Co5Y2Sb2 (P4/mmm) | DFT (PBEsol) | net magnetization: 0.46 μB per atom
HoSe (I4/mmm), +2% uniaxial strain parallel to [100] | DFT (r2SCAN) | net magnetization: 0.00 μB per atom
Mn3MgSeTe3 (Amm2), constrained to the MgZn3SeTe3 lattice | hybrid DFT (HSE06) | net magnetization: 1.88 μB per atom
MoZrV2Se8 (P2/m), at 1 GPa | HSE06+D3(BJ) | net magnetization: 0.28 μB per atom
Cu3NiO6 (Cmmm) | hybrid DFT (HSE06) | net magnetization: 0.50 μB per atom
CoRuTa2 (P4/mmm), under 4 GPa | DFT (PBEsol) | net magnetization: 0.00 μB per atom
Ba2MnZnO2SeS (P3m1), on the lattice of Sr2MnZnO2SeS | DFT (PBEsol) | net magnetization: 0.62 μB per atom
In2AgCoNi2 (Amm2) | BEEF-vdW | net magnetization: 0.35 μB per atom
Fe3MnLa2As4 (P-4m2) | SOGGA (remark: not the ground state) | net magnetization: 0.51 μB per atom
Al4Ni2CoRu (Amm2) | DFT (PBEsol) | net magnetization: 0.05 μB per atom
IrCr9 (C2/m) | DFT (PBEsol) (remark: doubtful) | net magnetization: 0.18 μB per atom
Zn2NiCo11Ru2 (I4/mmm), (001) biaxial strain, ε = +2% | SOGGA11 | net magnetization: 0.70 μB per atom
Mn2PbS6 (P-31m) | DFT (PBEsol) (remark: not the ground state) | net magnetization: 0.49 μB per atom
U3O8 (P-31m), shear strain of +1.8% between the [1-100] and [11-20] directions | hybrid DFT (HSE06) | net magnetization: 0.18 μB per atom
MnCo2Al5 (I4/mmm) | PBEsol+SOC | net magnetization: 0.23 μB per atom
Al11Cr4 (P-1), under 12 GPa | SOGGA (remark: doubtful: the cells may differ in a second way, such as a distortion that only some of them made, so their differences needn't come from the stated change) | net magnetization: 0.00 μB per atom
VBaH6 (R-3) | GAM (remark: doubtful) | net magnetization: 0.13 μB per atom
V2ErRb3O8 (P-3m1), (11-20) biaxial strain, ε = -1.2% | DFT (r2SCAN) (remark: not the ground state) | net magnetization: 0.21 μB per atom
MnPt (P4/mmm) | rSCAN | net magnetization: 0.00 μB per atom
NiPd3Fe3Mn (Pmm2), under 4 GPa | DFT (PBEsol) | net magnetization: 1.70 μB per atom
Ru3MnLa2As4 (P-4m2) | SOGGA | net magnetization: 0.30 μB per atom
PtMn5 (Cmmm), shear strain of +3.38% between the [001] and [100] directions | LDA (VWN) | net magnetization: 0.00 μB per atom
Bi2CuFeAg2O8 (P-4) | DFT (LDA) | net magnetization: 0.23 μB per atom
Ni7LiCu4 (Pmm2) | DFT (PBEsol) | net magnetization: 0.21 μB per atom